With r2SCAN+rVV10, we obtain for amorphous Si51Ca49 oxynitride with 48% N (remark: a learned potential made the glass) a density (d) of 2.992 g/cm^3, a Young's modulus (Y) of 113 GPa, an average number of nearest neighbors per cation of 5.06, an average bond length of 2.147 angstrom and a formation energy of -2.29 eV/atom.
Calculations on Fe67Nb20B13 glass with r²SCAN (remark: a learned potential made the glass) yield a density (d) of 7.790 g/cm^3, an average coordination number of 12.3, an average bond length of 2.596 angstrom and a formation energy of 0.0657 eV/atom.
Calculations on As20Te20Se60 glass with r2SCAN with HSE06's shift (remark: a learned potential made the glass) yield an optical constant n at 1550 nm of 3.266.
Calculations on B0.64Si0.19Al0.17O0.638N0.638 glass with r2SCAN+rVV10 (remark: a learned potential made the glass) yield a density (d) of 2.345 g/cm^3, a Young's modulus (Y) of 103 GPa, an average number of nearest neighbors per cation of 3.36, an average bond length of 1.570 angstrom and a formation energy of -1.79 eV/atom.
With r²SCAN, we obtain for 75.8SiO2·24.2Y2O3 glass (remark: a learned potential made the glass) a dielectric constant κ (static) of 8.80.
Calculations on Si10B54N36 glass (2.648 g/cc) with r2SCAN+rVV10 (remark: a learned potential made the glass) yield a Young's modulus (Y) of 286 GPa, an average bond length of 1.653 angstrom, a formation energy of -0.545 eV/atom and a mean normal stress (positive in compression) of 3.8 GPa.
With r2SCAN+rVV10, we obtain for Ge5Te55Se40 glass (remark: a learned potential made the glass) a density (d) of 5.211 g/cm^3, a Young's modulus (Y) of 17.7 GPa, an average coordination number of 2.27, an average bond length of 2.635 angstrom and a formation energy of 0.0598 eV/atom.
With r²SCAN, we obtain for 81SnO2·19In2O3 glass (remark: a learned potential made the glass) a dielectric constant κ (static) of 15.8.
Calculations on Si0.8B0.12Al0.08O0.301N1.066 glass with r2SCAN+rVV10 (remark: a learned potential made the glass) yield a density (d) of 2.903 g/cm^3, a Young's modulus (Y) of 213 GPa, an average number of nearest neighbors per cation of 3.89, an average bond length of 1.709 angstrom and a formation energy of -1.42 eV/atom.
Calculations on Si0.53Al0.19Mg0.18Zr0.1O1.298N0.285 glass with r2SCAN with HSE06's shift (remark: a learned potential made the glass) yield a theoretical Eg (Tauc) of 4.57 eV and an optical constant n at 633 nm of 1.708.
With r2SCAN+rVV10, we obtain for TiO2 glass (remark: a learned potential made the glass) a density (d) of 3.936 g/cm^3, a Young's modulus (Y) of 125 GPa, an average number of nearest neighbors per cation of 5.68, an average bond length of 1.943 angstrom and a formation energy of -3.29 eV/atom.
With r2SCAN with HSE06's shift, we obtain for 73.4HfO2·26.6La2O3 glass (remark: a learned potential made the glass) a theoretical Eg (Tauc) of 5.32 eV and an optical constant n at 633 nm of 2.074.